Calculated properties

When ScPtAgAl in F-43m, cubic is calculated with MACE-MPA-0 (machine-learned potential), the wavenumber of the lowest-lying optical phonon at the Brillouin zone centre (negative if imaginary) is 69.15 cm^-1.
We ran PET-OMat-S (machine-learned potential) on Ru<sub>3</sub>Ni<sub>2</sub>Si<sub>5</sub> in R-3m, rhombohedral and found that its wavenumber of the lowest-lying optical phonon at the Brillouin zone centre (negative if imaginary) is -61.42 cm^-1.
We ran DFT (PBEsol) on BaSr2Li4 in Immm and found that its wavenumber of the lowest-lying optical phonon at the Brillouin zone centre (negative if imaginary) is 40.67 cm^-1.
We ran WC on HfAu<sub>2</sub> in I4/mmm, tetragonal and found that its wavenumber of the lowest-lying optical phonon at the Brillouin zone centre (negative if imaginary) is 106.9 cm^-1.
When C16H20S2 in P-1 (at 4 GPa) is calculated with r2SCAN+D3(BJ), the wavenumber of the lowest-lying optical phonon at the Brillouin zone centre (negative if imaginary) is 69.84 cm^-1.
We ran PET-MAD-S 1.6 (machine-learned potential) on ordered Cu<sub>2</sub>SiTe<sub>0.5</sub>Se<sub>2.5</sub> in Cm, monoclinic and found that its wavenumber of the lowest-lying optical phonon at the Brillouin zone centre (negative if imaginary) is 48.87 cm^-1.
We ran EAM (force field) on Fe<sub>3</sub>Pt in P2/m, monoclinic and found that its wavenumber of the lowest-lying optical phonon at the Brillouin zone centre (negative if imaginary) is 104.8 cm^-1.
When NdYIn2Al4 in P4/mmm is calculated with DFT (r2SCAN), the wavenumber of the lowest-lying optical phonon at the Brillouin zone centre (negative if imaginary) is 85.66 cm^-1.
We ran hybrid DFT (HSE06) on Ni4SnSb in P4mm and found that its wavenumber of the lowest-lying optical phonon at the Brillouin zone centre (negative if imaginary) is 74.60 cm^-1.
When HfSi<sub>6</sub>C<sub>7</sub> in Imm2, orthorhombic is calculated with PET-OMat-S (machine-learned potential), the wavenumber of the lowest-lying optical phonon at the Brillouin zone centre (negative if imaginary) is 102.1 cm^-1.
We ran MACE-MPA-0 (machine-learned potential) on HfNi<sub>6</sub>Al in Amm2, orthorhombic and found that its wavenumber of the lowest-lying optical phonon at the Brillouin zone centre (negative if imaginary) is 83.33 cm^-1.
We ran MACE-MPA-0 (machine-learned potential) on In2SbAl2P5 in I-4m2 and found that its wavenumber of the lowest-lying optical phonon at the Brillouin zone centre (negative if imaginary) is 27.80 cm^-1.
We ran DFT (PBEsol) on silver dithionate (AgSO<sub>3</sub>) in P2<sub>1</sub>/m, monoclinic and found that its wavenumber of the lowest-lying optical phonon at the Brillouin zone centre (negative if imaginary) is -425.0 cm^-1, its mean high-frequency relative permittivity is 5.962 and its mean long-wavelength refractive index is 2.442.
We ran SevenNet-0 (machine-learned potential) on IrCo<sub>7</sub> in Fm-3m, cubic and found that its wavenumber of the lowest-lying optical phonon at the Brillouin zone centre (negative if imaginary) is 83.74 cm^-1.
We ran PET-OMat-S (machine-learned potential) on Co<sub>2</sub>Pd<sub>3</sub>Ni<sub>4</sub> in C2/m, monoclinic and found that its wavenumber of the lowest-lying optical phonon at the Brillouin zone centre (negative if imaginary) is 123.8 cm^-1.
When Zr3TiN in Pm-3m is calculated with N12, the wavenumber of the lowest-lying optical phonon at the Brillouin zone centre (negative if imaginary) is 193.2 cm^-1.